Computed values

amorphous indium zinc oxide with an atomic In:Zn ratio of 1:2, Zn atom (bonded to 5 O; 3.60 Å from the defect) at interstitial H (charge -1; as H on metal; nearest metals Zn at 1.6 Å, In at 2.2 Å, Zn at 2.4 Å, Zn at 3.1 Å and In at 3.3 Å) by HSE06 on r2SCAN geometries (remark: such values missed their lab check; a learned potential made the glass; usually not the lowest form at this charge) → QCC C_Q for Zn-67 12.6 MHz
amorphous gallium zinc oxide with an atomic Ga:Zn ratio of 1:5, Zn atom (bonded to 4 O at 1.87 to 2.08 Å), defect-free, quenched sample 4 by r²SCAN (remark: such values missed their lab check; a learned potential made the glass) → QCC C_Q for Zn-67 -27.6 MHz, η (EFG) 0.50
amorphous gallium zinc oxide with an atomic Ga:Zn ratio of 1:2, Zn atom (bonded to 4 O; to 5 O without the defect; 2.26 Å from the defect) at an O vacancy (charge 0; the missing O was bonded to 1 Ga and 3 Zn; nearest metals Ga at 1.4 Å, Zn at 1.6 Å, Zn at 2.2 Å, Zn at 2.3 Å and Zn at 3.2 Å) by r²SCAN (remark: such values missed their lab check; a learned potential made the glass) → QCC C_Q for Zn-67 15.4 MHz, η (EFG) 0.59
amorphous gallium zinc oxide with an atomic Ga:Zn ratio of 2:1, Zn atom (bonded to 4 O; 3.27 Å from the defect) at interstitial H (charge -1; as a hydroxyl; nearest metals Zn at 2.3 Å, Ga at 2.4 Å, Zn at 2.9 Å, Ga at 2.9 Å and Ga at 3.1 Å) by HSE06 on r2SCAN geometries (remark: such values missed their lab check; a learned potential made the glass; metals trap two of the electrons; includes a lasting rearrangement of the glass) → QCC C_Q for Zn-67 -11.5 MHz
amorphous Ga-Zn oxide (Ga:Zn = 1:1), Zn atom (bonded to 4 O; 3.47 Å from the defect) at an O vacancy (charge 0; the missing O was bonded to 2 Ga and 1 Zn; nearest metals Zn at 1.5 Å, Ga at 1.6 Å, Ga at 2.5 Å, Zn at 3.0 Å and Ga at 3.3 Å) by r²SCAN (remark: such values missed their lab check; a learned potential made the glass) → QCC C_Q for Zn-67 10.4 MHz, η (EFG) 0.86
amorphous indium zinc oxide with an atomic In:Zn ratio of 1:5, Zn atom (with a share of the trapped electrons; neighbours O at 2.01, 2.07 and 2.09 Å; nearest metal Zn at 2.61 Å; 1.6 Å from the defect) at an O vacancy (charge 0; the missing O was bonded to 4 Zn; nearest metals Zn at 1.6 Å, Zn at 1.7 Å, Zn at 1.8 Å, Zn at 2.0 Å and Zn at 3.4 Å) by LAK on r2SCAN geometries (remark: such values missed their lab check; a learned potential made the glass) → QCC C_Q for Zn-67 -12.5 MHz, η (EFG) 0.17
In-Ga-Zn oxide (amorphous, 2:1:3 metal atomic ratio), Zn atom (bonded to 4 O; 3.06 Å from the defect) at an O vacancy holding one H (charge -1; as H on metal; the missing O was bonded to 2 In and 2 Zn; nearest metals In at 1.4 Å, In at 2.3 Å, Zn at 2.4 Å, Zn at 3.1 Å and Zn at 3.1 Å) by LAK on r2SCAN geometries (remark: such values missed their lab check; a learned potential made the glass; it may ionize in a larger cell; metals trap two of the electrons, and in HSE06 such forms are almost never as stable as charge +1) → QCC C_Q for Zn-67 13.1 MHz
amorphous In-Zn oxide (In:Zn = 1:3), Zn atom (bonded to 4 O at 1.93 to 2.00 Å), defect-free, quenched sample 7 by r²SCAN (remark: such values missed their lab check; a learned potential made the glass) → QCC C_Q for Zn-67 17.3 MHz, η (EFG) 0.13